According to DFT (r2SCAN), a (211)-oriented cubic CaPd3N surface (Pm-3m, no. 221) has a surface energy of 1.1 J/m².

At the r²SCAN+rVV10 level, a (010)-oriented orthorhombic Rb2VSe3 surface (Fmmm, no. 69) shows a surface energy of 0.2 J/m².

At the r²SCAN+rVV10 level, the (011) surface of KY2CuSe4 (Cmcm) shows a surface energy of 0.7 J/m².

At the r²SCAN+rVV10 level, the (112) surface of Tl2Cd5Te8 (I-4m2) shows a surface energy of 0.3 J/m².

At the r²SCAN+rVV10 level, a (0001)-oriented rhombohedral BiTi6S13Cl surface (R-3, no. 148) shows a surface energy of 0.1 J/m².

According to r²SCAN+rVV10, a (100)-oriented orthorhombic Ba4Sb2Te surface (Pnma, no. 62) (remark: perhaps lowered by a distortion) has a surface energy of 0.5 J/m².

At the DFT (r2SCAN) level, a (211)-oriented tetragonal MnPdHg surface (I4mm, no. 107) shows a surface energy of 1.2 J/m².

According to DFT (r2SCAN), a (10-14)-oriented rhombohedral Y4AgGe2Si3 surface (R-3m, no. 166) has a surface energy of 1.1 J/m².

According to DFT (r2SCAN), a (20-21)-oriented hexagonal Ba3Pt7Au8 surface (P-62m, no. 189) has a surface energy of 1.2 J/m².

According to DFT (r2SCAN), the (111) surface of Nb2WB2 (P4/mbm) has a surface energy of 3.5 J/m².

At the DFT (r2SCAN) level, the (001) surface of Ta9Nb2Pb (P4/nmm) shows a surface energy of 0.2 J/m².

At the DFT (r2SCAN) level, a (2-1-11)-oriented trigonal KNa11Rh6F36 surface (P3, no. 143) (remark: may be polar) shows a surface energy of 0.3 J/m².

According to DFT (r2SCAN), the (100) surface of L12 Ag3Au (Pm-3m) has a surface energy of 1.0 J/m².

According to r²SCAN+rVV10, a (10-2)-oriented triclinic Ba2PdH4 surface (P1, no. 1) has a surface energy of 0.6 J/m².

At the r²SCAN+rVV10 level, a (10-11)-oriented hexagonal SrIn2P2 surface (P6_3/mmc, no. 194) (remark: may be polar) shows a surface energy of 0.9 J/m².

At the DFT (r2SCAN) level, a (012)-oriented orthorhombic Ti5TaAlSnO surface (Pmn2_1, no. 31) shows a surface energy of 1.9 J/m².

According to DFT (r2SCAN), a (015)-oriented orthorhombic Mn4FeCo3 surface (Immm, no. 71) has a surface energy of 2.3 J/m².

According to DFT (r2SCAN), the (116) surface of V3WRe5Al (I4/mmm) has a surface energy of 3.6 J/m².

According to DFT (r2SCAN), a (001)-oriented triclinic TaMo5HTe8 surface (P-1, no. 2) has a surface energy of 0.3 J/m².

According to DFT (r2SCAN), a (20-3)-oriented monoclinic La3BiO3 surface (C2/m, no. 12) (remark: may be polar) has a surface energy of 0.8 J/m².

At the r²SCAN+rVV10 level, a (110)-oriented triclinic Al23VTe14S22 surface (P1, no. 1) (remark: perhaps lowered by a distortion) shows a surface energy of 0.7 J/m².

At the r²SCAN+D4 level, the (101) surface of (C16H17ONSe)(C16H17O2N) (P1) shows a surface energy of 0.1 J/m².

According to DFT (r2SCAN), the (110) surface of Na2BiSbO6 (P21/c) (remark: may be polar) has a surface energy of 1.1 J/m².

At the DFT (r2SCAN) level, the (01-15) surface of Hf2RhPdSnAs (R3m) (remark: may be polar) shows a surface energy of 1.9 J/m².

According to r²SCAN+U, a (010)-oriented monoclinic SrLaNiTaO6 surface (Pc, no. 7) has a surface energy of 1.3 J/m².

At the DFT (r2SCAN) level, a (100)-oriented orthorhombic La2Pt5Bi3 surface (Ibam, no. 72) shows a surface energy of 0.6 J/m².

At the DFT (r2SCAN) level, the (0001) surface of La2Ir (R-3m) shows a surface energy of 0.3 J/m².

At the DFT (r2SCAN) level, a (111)-oriented cubic Th3Pt3Sb4 surface (I-43d, no. 220) (remark: may be polar) shows a surface energy of 1.4 J/m².

At the r²SCAN+rVV10 level, the (0001) surface of GeNb2MoS6 (P63/mcm) (remark: may be polar) shows a surface energy of 0.6 J/m².

At the DFT (r2SCAN) level, a (001)-oriented triclinic K5La4HO8 surface (P-1, no. 2) (remark: may be polar) shows a surface energy of 0.6 J/m².

At the r²SCAN+rVV10 level, the (111) surface of In8CAs7HS31 (P1) shows a surface energy of 0.4 J/m².

According to r²SCAN+rVV10, a (010)-oriented orthorhombic BaAl2Te4 surface (Cccm, no. 66) has a surface energy of 0.4 J/m².